CdTe, Ir_Cd center / r²SCAN+rVV10 / Bader charge of the Ir atom (defect charge +2) -0.22 e / Bader charge of the Ir atom (defect charge 0) -0.14 e / Bader charge of the Ir atom (defect charge -1) -0.31 e
Zn4SeS3 (P-43m), Ir on Zn's site, an ordered alloy / r2SCAN (remark: this charge state isn't settled) / Bader charge of the Ir atom (defect charge +1) 0.48 e